Simulation summary

Pt₁₂Ni₆Mn (R-3, #148) / r2SCAN / density of electronic states at ε_F: 0.93 per eV per atom
La2CoPt3As4 (P-4m2) / r2SCAN / density of electronic states at ε_F: 0.21 per eV per atom